{"formula": "an extra Ti atom in amorphous Ti35Al15N50", "case": "relaxed from the largest voids, mean over sites", "xc": "r2SCAN meta-GGA", "remark": "a learned potential made the glass", "Bader charge of Ti at the saddle point of the lowest-barrier hop [e]": 1.76, "Bader volume of Ti at the saddle point of the lowest-barrier hop [Å3]": 9.6, "magnetic moment on Ti at the transition state for the lowest-energy-barrier hop [Bohr magnetons]": 0.1, "nearest-neighbour distance of Ti at the saddle point of the lowest-barrier hop [Å]": 1.93}